DFT results

ωB97M-V//ωB97X-D3(BJ) run on the gas-phase dissociation SiMe2(CF3)⁻ → SiMe(CF3) + CH3⁻ (remark: not checked against measurements) finished: 0 K dissociation energy = 4.35 eV
ωB97M-V//ωB97X-D3(BJ) run on the gas-phase dissociation Ti(tBu)Cl3⁻ → Ti(tBu)Cl2 + Cl⁻ (remark: not checked against measurements) finished: 0 K dissociation energy = 2.94 eV
ωB97M-V//ωB97X-D3(BJ) run on reaction GeF₃(OH)⁺(g) → GeF₃(g) + OH⁺(g) (remark: not checked against measurements) finished: 0 K dissociation energy = 4.76 eV
ωB97M-V//ωB97X-D3(BJ) run on the gas-phase dissociation PBr3⁻ → PBr2 + Br⁻ (remark: not checked against measurements) finished: 0 K dissociation energy = 0.92 eV
ωB97M-V//ωB97X-D3(BJ) run on the gas-phase dissociation SiH2Cl⁻ → SiHCl + H⁻ (remark: not checked against measurements) finished: 0 K dissociation energy = 3.53 eV
ωB97M-V//ωB97X-D3(BJ) run on Pt(CO)(PH₃)⁺ formation via neutral loss of CO from Pt(CO)₂(PH₃)⁺ in the gas phase (remark: not checked against measurements) finished: 0 K dissociation energy = 1.06 eV
ωB97M-V//ωB97X-D3(BJ) run on the gas-phase dissociation W(O)H2⁻ → W(O)H + H⁻ (remark: not checked against measurements; a ground state's spin is unsure) finished: 0 K dissociation energy = 3.91 eV
ωB97M-V//ωB97X-D3(BJ) run on gas-phase dissociation ZrCl3(OiPr)⁻ → ZrCl3⁻ + OiPr (remark: not checked against measurements; a ground state's spin is unsure) finished: 0 K dissociation energy = 4.67 eV
ωB97M-V//ωB97X-D3(BJ) run on gas-phase dissociation Zr(MeCp)2Me(OMe)⁺ → Zr(MeCp)Me(OMe)⁺ + MeCp (remark: not checked against measurements) finished: 0 K dissociation energy = 2.31 eV
ωB97M-V//ωB97X-D3(BJ) run on CBr₂⁻ + F dissociation channel of isolated CFBr₂⁻ (remark: not checked against measurements) finished: 0 K dissociation energy = 4.70 eV
ωB97M-V//ωB97X-D3(BJ) run on gas-phase dissociation SiH2(SMe)⁺ → SiH(SMe)⁺ + H (remark: not checked against measurements) finished: 0 K dissociation energy = 3.77 eV
ωB97M-V//ωB97X-D3(BJ) run on gas-phase dissociation TaCl5(NHMe2)⁻ → TaCl5⁻ + HNMe2 (remark: not checked against measurements) finished: 0 K dissociation energy = 1.07 eV
ωB97M-V//ωB97X-D3(BJ) run on loss of F⁺ from gas-phase SOF₃⁺ leaving neutral SOF₂ (remark: not checked against measurements) finished: 0 K dissociation energy = 9.67 eV
ωB97M-V//ωB97X-D3(BJ) run on loss of O⁺ from gas-phase SeOBr⁺ leaving neutral SeBr (remark: not checked against measurements) finished: 0 K dissociation energy = 8.12 eV
ωB97M-V//ωB97X-D3(BJ) run on NbO₂⁺ formation via neutral loss of OH from NbO₂(OH)⁺ in the gas phase (remark: not checked against measurements) finished: 0 K dissociation energy = 2.65 eV
ωB97M-V//ωB97X-D3(BJ) run on the gas-phase dissociation SnMe3(acac)⁺ → SnMe2(acac)⁺ + CH3, acac: acetylacetonato (remark: not checked against measurements) finished: 0 K dissociation energy = 0.27 eV
ωB97M-V//ωB97X-D3(BJ) run on loss of Cl⁺ from gas-phase SiHFClBr⁺ leaving neutral SiHFBr (remark: not checked against measurements) finished: 0 K dissociation energy = 6.94 eV
ωB97M-V//ωB97X-D3(BJ) run on fragmentation of gaseous CoHF⁺ to CoF⁺ and a neutral H atom (remark: not checked against measurements; spin-contaminated) finished: 0 K dissociation energy = 1.07 eV
ωB97M-V//ωB97X-D3(BJ) run on gas-phase dissociation BHF2⁺ (much stretched) → BHF⁺ + F (remark: not checked against measurements; DFT may falsely share the charge between the ion's pieces) finished: 0 K dissociation energy = 2.33 eV
ωB97M-V//ωB97X-D3(BJ) run on gas-phase dissociation ZrCl3(NHtBu)⁺ → ZrCl2(NHtBu)⁺ (rearranged) + Cl (remark: not checked against measurements) finished: 0 K dissociation energy = 2.84 eV
ωB97M-V//ωB97X-D3(BJ) run on the gas-phase dissociation InMe2(StBu)⁻ → InMe(StBu)⁻ + CH3 (remark: not checked against measurements) finished: 0 K dissociation energy = 1.39 eV
ωB97M-V//ωB97X-D3(BJ) run on gas-phase dissociation WO2(OEt)2⁻ → WO(OEt)2 + O⁻ (remark: not checked against measurements) finished: 0 K dissociation energy = 6.25 eV
ωB97M-V//ωB97X-D3(BJ) run on fragmentation of gaseous SiFCl₂I⁺ to SiFClI⁺ and a neutral Cl atom (remark: not checked against measurements) finished: 0 K dissociation energy = 2.63 eV
ωB97M-V//ωB97X-D3(BJ) run on gas-phase dissociation SrCp2⁺ → SrCp⁺ + Cp (remark: not checked against measurements) finished: 0 K dissociation energy = 1.19 eV
ωB97M-V//ωB97X-D3(BJ) run on reaction Mg(SiH₃)Cl⁺(g) → MgCl(g) + SiH₃⁺(g) (remark: not checked against measurements) finished: 0 K dissociation energy = 1.52 eV
ωB97M-V//ωB97X-D3(BJ) run on fragmentation of gaseous SbFCl₂⁺ to SbFCl⁺ and a neutral Cl atom (remark: not checked against measurements) finished: 0 K dissociation energy = 1.20 eV
ωB97M-V//ωB97X-D3(BJ) run on loss of Cl⁺ from gas-phase CuCl(C₂H₄)⁺ leaving neutral Cu(C₂H₄) (remark: not checked against measurements; unsure, as CCSD(T) disagrees; the double hybrid and the other functionals disagree) finished: 0 K dissociation energy = 8.68 eV
ωB97M-V//ωB97X-D3(BJ) run on gas-phase dissociation Hf(CH2SiMe3)Cl3⁻ → Hf(CH2SiMe3)Cl2 + Cl⁻ (remark: not checked against measurements) finished: 0 K dissociation energy = 2.67 eV
ωB97M-V//ωB97X-D3(BJ) run on gas-phase dissociation TiCl3(StBu)⁺ → TiCl2(StBu) + Cl⁺ (remark: not checked against measurements; the ion is at best metastable) finished: 0 K dissociation energy = 7.74 eV
ωB97M-V//ωB97X-D3(BJ) run on gas-phase dissociation AsH2(OEt)⁻ → AsH2 + OEt⁻ (remark: not checked against measurements; the ion is at best metastable) finished: 0 K dissociation energy = 0.84 eV
ωB97M-V//ωB97X-D3(BJ) run on the gas-phase dissociation ZnEt(OSiH3)⁺ → ZnEt⁺ + SiH3O (remark: not checked against measurements) finished: 0 K dissociation energy = 2.10 eV
ωB97M-V//ωB97X-D3(BJ) run on gas-phase dissociation MoCl2(NCMe)2⁺ → MoCl2(NCMe)⁺ (rearranged) + MeCN, NCMe: acetonitrile (remark: not checked against measurements) finished: 0 K dissociation energy = 1.97 eV